Simulation summary

| Compound | Symmetry | Case | Method | Remark | Result | experiment |
|---|---|---|---|---|---|---|
| Sc2Ge2Te5 | P-3m1 | at 4 GPa | rev-vdW-DF2 | - | lattice constant a 4.061 Å; lattice constant c 16.53 Å; density 6.142 g/cm³; mean distance to the nearest neighbour 2.861 Å; shortest distance from Sc to its first shell of neighbours 2.805 Å; longest distance from Sc to its first shell of neighbours 2.992 Å | - |
| GaInPSb | #25 | under biaxial strain of +1.2% in the (100) plane | PBE | - | longest distance from Sb to its first shell of neighbours 2.814 Å; strain normal to the (100) plane -0.667 % | - |
| moly disulfide | - | free-standing 2D crystal | PBE | - | ionization energy 5.92 eV | - |
| O6Se2Sn | #205 | -0.75% [001] uniaxial strain | r2SCAN | - | volume 15.5 Å³/atom | - |
| InN4Sb2Y | #25 | - | PW91 | doubtful: it includes the strain energy of another functional's geometry | energy of formation 0.03 eV/atom | - |
| Cd2MgO4Zn | #156 | - | SevenNet-l3i5 (machine-learned potential) | without LO-TO splitting | top optical phonon 557 cm-1 | - |
| AsClInLu | - | free-standing 2D crystal | PBE0@PBE | doubtful | electron affinity 2.51 eV | - |
| GeO8Si3 | #10 | -2.4% [100] uniaxial strain | HSE06@PBE | - | computed band gap 6.05 eV | - |
| Al2N4ScY | #123 | - | AM05 | - | mean electron mass 0.26 m_e | - |
| Hf3Zr2N5 | Immm | - | PET-OMat-S (machine-learned potential) | - | volume 11.8 Å³/atom | - |
| TiBr2 | - | sheet, +2.4% uniaxial strain along a shortest lattice vector, other dimensions held | PBEsol+SOC | - | electron affinity 4.20 eV | - |
| wurtzite MgTe | P63mc | -0.75% biaxial strain in the (0001) plane | MACE-MPA-0+D3(BJ) (machine-learned potential) | - | lowest optical phonon at the zone centre (negative if imaginary) 31.37 cm⁻¹ | - |
| divanadium pentoxide | #65 | - | PBEsol | - | density of states within about 0.2 eV of the Fermi level 0.185 states/eV per atom | - |
| AgSi3 | #194 | - | MACE-MPA-0 (machine-learned potential) | - | energy of formation 0.55 eV/atom | - |
| Fe3Pd | #164 | - | EAM (force field) | - | bulk modulus 125 GPa | - |
| ZrVSi4 | F222 | - | PBEsol | - | volume 14.4 Å³/atom | - |
| GaInN2 | #156 | under biaxial strain of +3% in the (11-20) plane | PBE | - | lattice constant a 3.459 Å; lattice constant c 5.729 Å; density 6.098 g/cm³; mean distance to the nearest neighbour 2.044 Å; shortest distance from Ga to its first shell of neighbours 1.983 Å; longest distance from Ga to its first shell of neighbours 2.108 Å | - |
| CsF2Rb | #123 | - | PBEsol | - | lowest optical phonon at the zone centre (negative if imaginary) -33.77 cm⁻¹; mean electronic relative permittivity 2.562; long-wavelength refractive index (mean over directions) 1.601; birefringence (extraordinary less ordinary index) 0.009 | - |
| AsGaLa | #119 | under biaxial strain of -1% in the (100) plane | PBEsol | - | volume 22.8 Å³/atom | - |
| MnCoNi2B2 | Fmm2 | - | PET-OMat-S (machine-learned potential) | without LO-TO splitting | top optical phonon 517 cm-1 | - |
| TiGeO4 | Pmn21 | - | PBE | - | volume 10.2 Å³/atom | - |
| nickel monohydride | #225 | - | WC | - | mean Fermi velocity 4.091 10⁵ m/s | - |
| D023 zirconium trialuminide | - | - | r2SCAN | - | density of states within about 0.2 eV of the Fermi level 0.253 states/eV per atom; melting point 1900 K | melting point 1577 °C (D0_23, congruent) |
| NbO5V | #8 | - | PBEsol | - | computed smallest direct gap 1.915 eV | - |
| Al3P2As | P3m1 | - | PBE+D3 | - | elastic constant C13 39.06 GPa; elastic constant C33 159.4 GPa; elastic constant C44 40.47 GPa | - |
| caesium dihydrogen arsenate | #4 | - | PBE+D3(BJ) | - | mean electron mass 0.59 m_e | - |
| zinc monoxide | #216 | - | HSE06@PBE | - | computed smallest direct gap 2.442 eV | band gap 3.27 eV (zinc blende) |
| HfN2W | #187 | - | PBE | - | density of states within about 0.2 eV of the Fermi level 0.249 states/eV per atom; mean Fermi velocity 2.829 10⁵ m/s | - |
| Al5As4Sb | #160 | -0.8% [0001] uniaxial strain | PBE | - | computed band gap 0.68 eV | - |
| iron diiodide | - | free-standing 2D crystal, biaxially strained in plane by +0.5% | HSE06 | not the ground state; doubtful: this k-mesh is coarse for a metal | work function 5.25 eV | - |
| LiBr | Fm-3m | on the lattice of LiCl | PBEsol | without LO-TO splitting | top optical phonon 302 cm-1 | LiBr (NaCl structure, Fm-3m): zone-centre TO phonon 179 cm⁻¹ (film, 200 K, infrared transmission) |
| AgAl3 | #166 | in the NiAl3 lattice | PBE | doubtful | density of states within about 0.2 eV of the Fermi level 0.399 states/eV per atom | - |